La2Pd5Cu5 (Pmmm) | DFT (r2SCAN) | volumetric mass density 9.24 g/cm3 | E_compound − E_competing phases 9 meV per atom | E_coh per atom 4.49 eV per atom | D(EF) 0.31 per eV per atom
InAl3N4 (Cm, no. 8) | DFT (r2SCAN) | volumetric mass density 4.51 g/cm3 | E_compound − E_competing phases 86 meV per atom | E_coh per atom 5.21 eV per atom
Magnéli phase V7O13 | DFT (r2SCAN) | volumetric mass density 4.72 g/cm3 | E_compound − E_competing phases 1 meV per atom | E_coh per atom 6.14 eV per atom
Mg4CdAl3Cr4S16 (P2/m, no. 10) | hybrid DFT (HSE06) | volumetric mass density 3.13 g/cm3 | E_compound − E_competing phases 68 meV per atom
Ba2VS4 (P21/m, no. 11) | DFT (r2SCAN) | volumetric mass density 3.87 g/cm3 | E_compound − E_competing phases 18 meV per atom | E_coh per atom 4.83 eV per atom
Ni2Ge3O8 (C2/m, no. 12) | r2SCAN+U | volumetric mass density 5.79 g/cm3 | E_compound − E_competing phases 78 meV per atom
K2NaGaP2 (Ibam, no. 72) | DFT (r2SCAN) | volumetric mass density 2.54 g/cm3 | E_compound − E_competing phases -41 meV per atom | E_coh per atom 2.67 eV per atom [experimental value: density 2.521 g/cm³ (orthorhombic, X-ray density)]
Cd31RuO16Te16 (C2, no. 5) | DFT (r2SCAN) | volumetric mass density 6.45 g/cm3 | E_compound − E_competing phases 156 meV per atom | E_coh per atom 2.64 eV per atom | D(EF) 0.00 per eV per atom
Sc3Cu2Ga (P4/mmm) | DFT (r2SCAN) | volumetric mass density 5.23 g/cm3 | E_compound − E_competing phases 13 meV per atom | E_coh per atom 4.19 eV per atom | D(EF) 0.63 per eV per atom
Sb4Te3Se3 (Cm, no. 8) | optB86b-vdW | volumetric mass density 6.15 g/cm3 | E_compound − E_competing phases -1 meV per atom
AgCd2AlS4 (Pmn21) | r2SCAN+rVV10 | volumetric mass density 4.40 g/cm3 | E_compound − E_competing phases -2 meV per atom | E_coh per atom 3.58 eV per atom
Y5As2Se (Pnma, no. 62) | r2SCAN+rVV10 | volumetric mass density 5.80 g/cm3 | E_compound − E_competing phases 161 meV per atom | E_coh per atom 5.14 eV per atom | D(EF) 0.57 per eV per atom
bismuth antimonate (I41/a, no. 88) | DFT (r2SCAN) | volumetric mass density 8.02 g/cm3 | E_compound − E_competing phases 128 meV per atom | E_coh per atom 4.09 eV per atom
SrMg4Ag2 (I4/mmm, no. 139) | DFT (r2SCAN) | volumetric mass density 4.18 g/cm3 | E_compound − E_competing phases 143 meV per atom | E_coh per atom 2.11 eV per atom | D(EF) 0.42 per eV per atom
KV4O9 (Pc, no. 7) | r2SCAN+U | volumetric mass density 3.24 g/cm3 | E_compound − E_competing phases 57 meV per atom
GeCl2F2 (C2/c, no. 15) | r2SCAN+rVV10 | volumetric mass density 2.74 g/cm3 | E_compound − E_competing phases 22 meV per atom | E_coh per atom 3.54 eV per atom
Sc15In16HfS48 (P1, no. 1) | HSE06+D3 | volumetric mass density 3.93 g/cm3 | E_compound − E_competing phases 66 meV per atom
Nb2PdTe6 (C2/m) | vdW-DF3-opt2 | volumetric mass density 7.52 g/cm3 | E_compound − E_competing phases 30 meV per atom | D(EF) 0.44 per eV per atom
Ba4Nb2WO12 (R3m, no. 160) | DFT (r2SCAN) | volumetric mass density 6.78 g/cm3 | E_compound − E_competing phases -2 meV per atom | E_coh per atom 6.42 eV per atom
La3Ge5 (Fdd2) | DFT (r2SCAN) | volumetric mass density 6.43 g/cm3 | E_compound − E_competing phases -19 meV per atom | E_coh per atom 4.75 eV per atom | D(EF) 0.49 per eV per atom
Rb3Y(BO3)2 (P-3m1, no. 164) | DFT (r2SCAN) | volumetric mass density 3.99 g/cm3 | E_compound − E_competing phases -17 meV per atom | E_coh per atom 5.64 eV per atom
YCuOSe (P4/nmm) | DFT (r2SCAN) | volumetric mass density 6.27 g/cm3 | E_compound − E_competing phases 13 meV per atom | E_coh per atom 5.53 eV per atom
SmAgAs2 (Pnma, no. 62) | DFT (r2SCAN) | volumetric mass density 7.94 g/cm3 | E_compound − E_competing phases 5 meV per atom | D(EF) 0.11 per eV per atom
Sc4PdTe (P21/m, no. 11) | DFT (r2SCAN) | volumetric mass density 5.22 g/cm3 | E_compound − E_competing phases 27 meV per atom | E_coh per atom 4.51 eV per atom | D(EF) 0.64 per eV per atom